Formula & Space group & Functional & Remark & Average DOS within approximately ±0.4 eV of the Fermi level [states/eV per atom] \\
\hline
trigonal intermetallic AuCu$_{9}$Sn$_{2}$ & No. 156 & AM05 & doubtful & 0.322 \\